Simulation summary

Co3NiGeSi3 (Amm2) by DFT-PBEsol -> D(E) averaged from about 0.4 eV below to about 0.4 eV above EF 0.620 states/eV per atom, electron spin polarization in an energy window around EF -19.68 %, largest single-site spin moment (m_max) 0.394 μB
W3Ge2Si4 (C2/m), antimony dopant on a silicon site (next to 2 Ge, 3 Si and 5 W), 1 in 12 by r²SCAN+SOC -> D(E) averaged from about 0.4 eV below to about 0.4 eV above EF 0.178 states/eV per atom
TiAlO3 (R3c), neutral vacant titanium site, 40-atom cell by vdW-DF-C09 -> D(E) averaged from about 0.4 eV below to about 0.4 eV above EF 0.324 states/eV per atom, electron spin polarization in an energy window around EF 82.05 %, net spin magnetization integrated over the cell 3.998 μB, largest single-site spin moment (m_max) 0.695 μB
ordered Zr0.5Ti0.5Si0.5Ge0.5 (Pm), aluminum dopant on a silicon site (next to 2 Ge, 4 Ti and 3 Zr), 25% Al by DFT-r2SCAN -> D(E) averaged from about 0.4 eV below to about 0.4 eV above EF 0.400 states/eV per atom
MoTe2 (P2_1/m), bismuth dopant on a tellurium site (site 2 of 4), 6.25% Bi by SCAN -> D(E) averaged from about 0.4 eV below to about 0.4 eV above EF 0.316 states/eV per atom
A15 Nb3Sn (Pm-3n) by DFT (LDA) (remark: doubtful) -> D(E) averaged from about 0.4 eV below to about 0.4 eV above EF 1.098 states/eV per atom
TaMoS4 (P-6m2), chlorine dopant on a sulfur site (next to 3 Ta), under -1% of biaxial strain in the (0001) plane, 6.25% Cl by PBE+D3(BJ) -> D(E) averaged from about 0.4 eV below to about 0.4 eV above EF 0.246 states/eV per atom
Be4CuZn (F-43m), platinum dopant on a copper site, 25% Pt by SCAN -> D(E) averaged from about 0.4 eV below to about 0.4 eV above EF 0.126 states/eV per atom
ordered Ba0.5SrCa1.5Hg2 (Pm) by DFT-PBEsol -> D(E) averaged from about 0.4 eV below to about 0.4 eV above EF 0.886 states/eV per atom, alloy formation enthalpy from the Amm2 parent compounds Sr3Ca3Hg4 and Ba3Ca3Hg4 1.860 meV/atom
Au5CuSn6 (P-3m1), neutral vacant gold site (site 2 of 3), 36-atom cell by DFT-r2SCAN -> D(E) averaged from about 0.4 eV below to about 0.4 eV above EF 0.329 states/eV per atom
Hf2TiN2 (P2/m) by DFT-PBE -> D(E) averaged from about 0.4 eV below to about 0.4 eV above EF 0.419 states/eV per atom
ordered Si0.5Ge0.5 (Iba2), aluminum dopant on a germanium site, 1 in 16 by GFN1-xTB (tight binding) -> D(E) averaged from about 0.4 eV below to about 0.4 eV above EF 0.218 states/eV per atom
PtPdSi (I-4m2), under +3% of biaxial strain in the (001) plane by DFT-PBEsol -> D(E) averaged from about 0.4 eV below to about 0.4 eV above EF 0.359 states/eV per atom
TaWS4 (P-6m2) by optB88-vdW -> D(E) averaged from about 0.4 eV below to about 0.4 eV above EF 0.350 states/eV per atom
pyrite-type PdAs2, sulfur dopant on an arsenic site, 6.25% S by DFT-PBE -> D(E) averaged from about 0.4 eV below to about 0.4 eV above EF 0.293 states/eV per atom
YAl2Ge2 (P-3m1) by DFT-PBEsol -> D(E) averaged from about 0.4 eV below to about 0.4 eV above EF 0.309 states/eV per atom
Y3Sc3FeP2 (Amm2) by DFT-PBEsol -> D(E) averaged from about 0.4 eV below to about 0.4 eV above EF 1.006 states/eV per atom
NbSbI (P-6m2), tellurium dopant on an iodine site, 12.5% Te by DFT (LDA) -> D(E) averaged from about 0.4 eV below to about 0.4 eV above EF 0.604 states/eV per atom
BaMg4Si3 (P4/mmm) by PBE+D4 -> D(E) averaged from about 0.4 eV below to about 0.4 eV above EF 0.170 states/eV per atom
TaW3Si8 (Fmmm), neutral vacant silicon site (next to 5 Si, 2 Ta and 3 W), 24-atom cell by DFT-PBEsol -> D(E) averaged from about 0.4 eV below to about 0.4 eV above EF 0.359 states/eV per atom
Sn2Si4C5Ge (Cm), B substituting for Si (site 1 of 4), 1 in 12 by PBEsol+D3(BJ) -> D(E) averaged from about 0.4 eV below to about 0.4 eV above EF 0.027 states/eV per atom
Pt3Zn3Sn2 (Pmm2), aluminum dopant on a zinc site (site 1 of 2), 16.7% Al by optB88-vdW -> D(E) averaged from about 0.4 eV below to about 0.4 eV above EF 0.350 states/eV per atom
hcp Au (P63/mmc), (10-10) surface, 10.1 Å film by DFT-r2SCAN -> D(E) averaged from about 0.4 eV below to about 0.4 eV above EF 0.323 states/eV per atom
NiAs-type NiBi, antimony dopant on a bismuth site, 12.5% Sb by rev-vdW-DF2 -> D(E) averaged from about 0.4 eV below to about 0.4 eV above EF 0.623 states/eV per atom
YCuZn2 (Fm-3m) by DFT-PBE -> D(E) averaged from about 0.4 eV below to about 0.4 eV above EF 0.390 states/eV per atom, arithmetic mean of the Voigt and Reuss shear moduli 16.40 GPa, VRH Young's modulus 45.94 GPa, highest Γ-point phonon frequency of the simulation cell 209.4 1/cm, orientationally averaged unscreened plasma frequency 4.542 eV, directionally averaged resistivity–mean free path product 14.73 10⁻¹⁶ Ω m²
TiVGe2Si2 (F222), neutral vacant germanium site, 36-atom cell by DFT-r2SCAN -> D(E) averaged from about 0.4 eV below to about 0.4 eV above EF 0.408 states/eV per atom
IrWO5 (Amm2), neutral vacant oxygen site (next to 2 Ir and 1 W), 28-atom cell by DFT-r2SCAN -> D(E) averaged from about 0.4 eV below to about 0.4 eV above EF 0.284 states/eV per atom
In2CO (P3m1) by DFT-PBE -> D(E) averaged from about 0.4 eV below to about 0.4 eV above EF 0.175 states/eV per atom
TaVN2 (Cm), carbon dopant on a nitrogen site (site 2 of 6), 8.33% C by LAK -> D(E) averaged from about 0.4 eV below to about 0.4 eV above EF 0.165 states/eV per atom
Ta3Hf2C5 (I4/mmm) by WC -> D(E) averaged from about 0.4 eV below to about 0.4 eV above EF 0.281 states/eV per atom
CuZnSe2 (R3m), indium dopant on a copper site, 1 in 7 by WC -> D(E) averaged from about 0.4 eV below to about 0.4 eV above EF 0.433 states/eV per atom
Ti4Mo4C5 (Cm) by DFT-PBE -> D(E) averaged from about 0.4 eV below to about 0.4 eV above EF 0.526 states/eV per atom